Simulation summary

* 4H-SnS2, +3% biaxial strain in the (0001) plane: DFT (LDA) strain energy Es 16.61 meV per atom, avg. in-plane stress (+ = tension) 3.903 GPa
* tetragonal LiSr2AgO4 (space group P4/mmm), +1.5% uniaxial strain along [001]: MACE-MPA-0+D3(BJ) (machine-learned potential) strain energy Es 1.509 meV per atom, uniaxial normal stress (compression negative) 2.285 GPa